Task: estimate the harmonic transition-state theory on optB88-vdW//rev-vdW-DF2 result for the decomposition of surface-bound POF3 to surface-bound PF3 and oxygen adatom on Ir(111) (remark: the same calculation in rev-vdW-DF2 missed its lab check on barriers).
Answer: log10 of the rate constant of the forward reaction in s⁻¹ at 200 °C 12.8, log10 of the rate constant of the forward reaction in s⁻¹ at 300 °C 12.8, log10 of the rate constant of the forward reaction in s⁻¹ at 400 °C 12.8, log10 of the reverse rate coefficient in s⁻¹ per surface site at 300 °C, for unit coverages of the reacting species 5.7 and reactive sticking coefficient at 300 °C (log10) -0.9

Task: estimate the harmonic transition-state theory on RPBE//rev-vdW-DF2 result for the elementary step CH3NH* + * → CH2NH* + H* on θ-CuAl2(001) with Al termination (remark: the barrier may be too low, as DFT didn't follow the whole path).
Answer: log10 of the rate constant of the forward reaction in s⁻¹ at 200 °C -0.1, log10 of the rate constant of the forward reaction in s⁻¹ at 300 °C 2.2, log10 of the rate constant of the forward reaction in s⁻¹ at 400 °C 3.8 and log10 of the reverse rate coefficient in s⁻¹ per surface site at 300 °C, for unit coverages of the reacting species 2.7